DFT results

HSE run on rhombohedral ordered Mg0.125Zn0.875O (R3m), neutral vacancy on the O sublattice (VO) (site 4 of 8), 48-atom simulation cell, with respect to the elemental phases finished: formation energy = 4.0 eV
PET-MAD-S 1.6 (machine-learned potential) run on La2PtAl3 (R-3m), neutral N interstitial, 24-atom cell, from the pure elements finished: formation energy = -1.1 eV
GGA-PBEsol run on tetragonal V2MoMn (P4/mmm), neutral vacancy on the Mo sublattice (v_Mo), 32-atom simulation cell, with respect to the elemental phases finished: formation energy = 2.9 eV
HSE run on SnGe4Si9 (R3m), neutral Ge vacancy (next to 1 Ge and 3 Si), 42-atom cell, from the pure elements (remark: doubtful: it includes the strain energy of another functional's geometry) finished: formation energy = 3.1 eV
DFT-LDA run on tetragonal Mg2Au2Ag (P4/mbm), neutral antisite Au on the Mg sublattice (AuMg), 30-atom simulation cell, with respect to the elemental phases (remark: doubtful: it includes the strain energy of another functional's geometry) finished: formation energy = 1.2 eV
TM run on tetragonal MgScCo4B4 (P4/mmm), neutral vacancy on the Sc sublattice (VSc), 40-atom simulation cell, with respect to the elemental phases (remark: doubtful: it includes the strain energy of another functional's geometry) finished: formation energy = 5.0 eV
GGA-PBEsol run on tetragonal CuGaAl (P4/nmm), neutral antisite Cu on the Al sublattice (CuAl), 24-atom simulation cell, with respect to the elemental phases (remark: doubtful) finished: formation energy = 0.8 eV
r²SCAN run on rhombohedral Ga2B5P6Sb (R3m), neutral vacancy on the Ga sublattice (VGa) (4-fold site), 42-atom simulation cell, with respect to the elemental phases finished: formation energy = 2.1 eV
r²SCAN run on RbKSn2Bi2 (P3m1), neutral Bi interstitial, 24-atom cell, from the pure elements finished: formation energy = 1.5 eV
GGA-PBEsol run on tetragonal Ba2PdZn3Ga4 (P-4m2), neutral vacancy on the Ga sublattice (VGa) (site 1 of 3), 30-atom simulation cell, with respect to the elemental phases finished: formation energy = 1.0 eV
r²SCAN+rVV10 run on rhombohedral ScZn2BiO6 (R3), neutral antisite Sc on the Zn sublattice (ScZn) (site 1 of 2), 40-atom simulation cell, with respect to the elemental phases finished: formation energy = -5.5 eV
GGA-PBEsol run on rhombohedral cesium calcium iodide (R-3c), neutral interstitial I (I_i), 30-atom simulation cell, with respect to the elemental phases (remark: doubtful: the cell, or its vacuum, may be too small for this result) finished: formation energy = 0.6 eV
SG4 run on tetragonal SrPd2GeP (I4mm), neutral antisite P on the Pd sublattice (PPd), 25-atom simulation cell, with respect to the elemental phases (remark: doubtful: it includes the strain energy of another functional's geometry) finished: formation energy = 1.6 eV
r²SCAN run on cubic La3Sb (Pm-3m), neutral N at an interstitial site (N_i), Sb-rich environment, 32 atoms per supercell finished: formation energy = -2.5 eV
PET-OMat-S (machine-learned potential) run on triclinic CsGeBrI2 (P1), neutral interstitial Br (Br_i), 30-atom simulation cell, with respect to the elemental phases finished: formation energy = -0.3 eV
GGA-PBEsol run on triclinic CuBiMo2O8 (P1), neutral antisite Bi on the Mo sublattice (BiMo) (5-fold site), 36-atom simulation cell, with respect to the elemental phases finished: formation energy = 4.3 eV